According to HSEsol, ZrCoSi2 in R-3m, #166 has a c13 of 105.2 GPa, a c33 of 272.8 GPa, a c44 of 114.3 GPa, an isotropic Poisson ratio (VRH) of 0.259, a polycrystalline longitudinal elastic wave velocity vl of 7.367 km/s and a shear sound speed (polycrystalline) of 4.201 km/s.
At the DFT-r2SCAN level, TlPbGaF6 in P3, #143 shows a c13 of 9.59 GPa, a c33 of 15.33 GPa, a c44 of 13.95 GPa, an isotropic Poisson ratio (VRH) of 0.233, a polycrystalline longitudinal elastic wave velocity vl of 2.301 km/s and a shear sound speed (polycrystalline) of 1.357 km/s.